Computed values

niobium (Nb) (Im-3m), pair of hydrogen and nitrogen interstitials, 108-site supercell | PBEsol on rescaled r2SCAN geometries (remark: not checked against measurements; the interaction reaches far, so further shells and periodic images may matter; only an order of magnitude, with no vibrational entropy) | log₁₀ Keq for the pairing reaction X + Y ⇌ XY at 100 °C (dilute limit, concentrations normalized per host atom) 1.5 | log₁₀ Keq for the pairing reaction X + Y ⇌ XY at 400 °C (dilute limit, concentrations normalized per host atom) 1.2